| formula | symmetry | system | method | remark | result |
|---|---|---|---|---|---|
| NbIr | P4/mmm | Mn replacing Nb (Mn(Nb)), 1 in 16 | DFT-r2SCAN | - | lattice constant a 2.852 Å; lattice constant c 3.852 Å; mean distance from the doped site to its 12 nearest neighbours 2.714 Å; change in volume per atom -1.070 % |
| Cd3Zn5Se8 | Pmm2 | - | DFT-HSE06 | - | theoretical widest gap near the Fermi level 1.914 eV; theoretical gap between filled and empty levels 1.914 eV |
| Fe5Ge3 | P6_3/mcm | Al replacing Ge (Al(Ge)), 1 in 12 | DFT-PBEsol | - | substitution energy -0.2 eV |
| ordered CuAlS0.5Se1.5 | C2 | Co replacing Cu (Co(Cu)), 25% Co | DD-RSH-CAM | - | theoretical widest gap near the Fermi level 2.148 eV; theoretical gap between filled and empty levels 2.148 eV; net spin moment of the cell 2 μB; largest spin moment on one atom 1.972 μB |
| Ta3Ni2 | I4/mmm | neutral Ta vacancy (13-fold site), 25-atom cell, Ta-rich | DFT (LDA) | doubtful: it includes the strain energy of another functional's geometry | formation energy 3.8 eV |
| ordered Zr0.5Ti0.5PtSe3Te | Cm | - | r2SCAN+D3(BJ) | - | mean distance from Zr to its 6 nearest neighbours 2.693 Å; mean distance from Ti to its 6 nearest neighbours 2.603 Å |
| HfRh2Ag | P4/mmm | neutral antisite Hf on the Ag sublattice (Hf(Ag)), 32-atom cell, from the pure elements | SG4 | doubtful: it includes the strain energy of another functional's geometry | formation energy -2.1 eV |
| BaMnRhP2 | I-4m2 | (100) slab, 7.8 Å film | WC | - | work function 3.9 eV |
| Hf2TiMoN2 | Amm2 | - | DFT-r2SCAN | - | density of states within about 0.4 eV of the Fermi level 0.500 states/eV per atom |
| SrCa2Pt | Pnma | neutral Ca interstitial (Ca(i)), 32-atom cell, from the pure elements | DFT-PBEsol | doubtful | formation energy 2.2 eV |
| Ni4AuIn | F-43m | neutral vacant Ni site (Va(Ni)), 24-atom cell | optB88-vdW | - | density of states within about 0.4 eV of the Fermi level 1.060 states/eV per atom; largest spin moment on one atom 0.251 μB |
| CuGeAsS | R3m | (11-20) slab, 7.6 Å film | DFT (LDA) | - | theoretical smallest direct gap 0.684 eV |
| VCrFeSi | F-43m | (110) slab, 4.0 Å film | DFT-PBEsol | doubtful | net magnetic moment 0.6 μB per atom |
| Ga2SeS | Imm2 | sheet, 1 layer | DFT-r2SCAN | doubtful | mean electron effective mass 0.46 electron masses |
| ordered HgAl0.5In3.5Sb4Te | Pm | - | DFT-r2SCAN | - | density 5.890 g/cm³; mean distance to the nearest neighbour 2.783 Å; lattice constant a 7.978 Å; lattice constant b 4.626 Å; lattice constant c 18.98 Å; β of the conventional cell 97.95 ° |
| SrCaZnP2 | Cmc2_1 | (010) slab, 8.0 Å film | HSE03 | - | ionization potential 2.7 eV |
| V4C3Si | P63/mmc | - | DFT-PBEsol | - | formation energy -0.6 eV per atom |
| skutterudite IrAs3 | - | P replacing As (P(As)), 1 in 24 | B1WC | - | theoretical widest gap near the Fermi level 0.931 eV; theoretical gap between filled and empty levels 0.931 eV |
| Ga6PAs5 | R3 | neutral antisite P on the Ga sublattice (P(Ga)) (site 1 of 4), 24-atom cell | DFT-HSE06 | - | theoretical widest gap near the Fermi level 0.458 eV; theoretical gap between filled and empty levels 0.258 eV |
| Pb2CdSeTe2 | P-3m1 | As replacing Te (As(Te)), 1 in 8 | SCAN | doubtful: it includes the strain energy of another functional's geometry | substitution energy 1.4 eV |
| TiCo3 | I4/mmm | - | PBEsol+DMFT | doubtful: the result may have an error that comes from the set-up or the analysis | largest instantaneous moment of a d shell 1.620 μB |
| BaFe2P2O8 | R-3 | As replacing P (As(P)), 1 in 8 | DFT-PBEsol | - | theoretical gap between filled and empty levels 0.000 eV |
| Ta13Cr3 | Amm2 | neutral vacant Ta site (Va(Ta)) (site 3 of 7), 32-atom cell, Ta-rich | DFT-PBEsol | - | formation energy 3.3 eV |
| TiRu3P2 | Pmc2_1 | (010) slab, 13.6 Å film | DFT-r2SCAN | - | surface energy 2.3 J/m² |
| La3Pd2Si2N3 | I4/mmm | Al replacing Si (Al(Si)), 1 in 10 | DFT-HSE06 | - | substitution energy 0.2 eV |
| SrTeO4 | I4_1/a | neutral vacant Sr site (Va(Sr)), 24-atom cell | HSEsol | doubtful | theoretical widest gap near the Fermi level 1.740 eV |
| Rh5PtAl6 | Cmmm | - | LAK | - | density of states within about 0.4 eV of the Fermi level 0.301 states/eV per atom |
| ScPdGa4 | P2_1/m | Cd replacing Ga (Cd(Ga)) (10-fold site), 1 in 16 | DFT-r2SCAN | - | lattice constant a 4.139 Å; lattice constant b 6.629 Å; lattice constant c 7.808 Å; mean distance from the doped site to its 10 nearest neighbours 2.915 Å; change in volume per atom 1.175 % |
| PtCuAl6 | Pmmm | - | DFT-HSE06 | doubtful | density of states within about 0.4 eV of the Fermi level 0.316 states/eV per atom |
| AgCu | P4/nmm | (100) slab, 4.3 Å film | r2SCAN+SOC | - | work function 4.2 eV |
| YRh3Sn2 | P6mm | neutral Rh vacancy, 36-atom cell | DFT-r2SCAN | - | density of states within about 0.4 eV of the Fermi level 0.330 states/eV per atom |
| LaYRhCu | F-43m | (110) surface, 12.3 Å film | r2SCAN+SOC | - | density of states within about 0.2 eV of the Fermi level 0.751 states/eV per atom |